Computed values

wurtzite GaN (space group P63mc), Be on Ga's site next to a vacancy of N, charge +2, Cs symmetry, local vibrational mode: the 3rd highest of 5, in a phonon gap by r2SCAN → KE(defect Be)/KE(mode) 0.47, KE(N)/KE(mode) for N at 1.69 Å from defect Be (higher ratio of 2 such atoms) 0.13, fractional contribution to the mode's kinetic energy from the smaller contributor of 2 nitrogen atoms 1.69 Å from the defect's beryllium 0.12, modal KE fraction (N neighbour, 1.71 Å from defect Be) 0.07, polar angle θ of the displacement relative to c (defect Be) 70 deg